Q: What does DD-PBE0 on HSE06 geometries give for Al on La's site next to Al on La's site in hexagonal La2O3 [P-3m1] (charge +1, spin 1/2, about C1 symmetry, nucleus: La with 7 O at 2.35 to 2.81 Å, 2.81 Å from the atom with the most spin, mean of 2 alike) (remark: the isotropic part lacks core polarization)?
A: The isotropic hyperfine constant a_iso of ¹³⁹La is -10.8 MHz and the anisotropic ¹³⁹La hyperfine coupling constant b (A∥ = a + 2b) is -1.05 MHz.